Calculated properties

## clean Pt(111), reaction OMe* → O* + CH3* (ligand's decomposition on a metal; following MeOH → OMe* + H), 1.07 nm² cell
r2SCAN+rVV10 results
remark: not checked against measurements; its electronic state is in doubt
energy of reaction: -0.10 eV

## vacuum-separated ZrO₂ (001) slab containing 6 cation planes and constructed from the antipolar orthorhombic structure (space group Pbca), indexed on a 10.1 × 5.3 × 5.1 Å cell, with 2 × (O replaced by NH) on each face per 53 Å² cell
one-shot HSE06 on r2SCAN+rVV10 orbitals and geometries results
remark: not checked against measurements; sensitive to the arrangement of H; the k-mesh can miss a band edge
electron affinity (EA) based on the bulk conduction band edge, averaged over the top and bottom surfaces: 2.25 eV

## clean Ge(001) 2×1, neutral Te atom on Ge's site, 1.28 nm² cell
rev-vdW-DF2//r2SCAN+rVV10 results
remark: r2SCAN+rVV10 missed its lab check; includes a rearrangement of the surface; may include the trapping of the dopant's carrier
segregation energy from the ninth to the top atomic layer, negative if favourable: -2.79 eV

## clean Rh(111), band of the umbrella of CH3 bonded to C (2 modes per cell) at the reacting site after the step ZnEt2 → ZnEt* + Et*, 1.0 nm² cell
r2SCAN+rVV10 results
remark: such values missed their lab check in r2SCAN+rVV10; the product may have lower forms
lowest harmonic frequency in the band: 1363 cm-1
ν̃_harm of the band's highest-wavenumber component: 1389 cm-1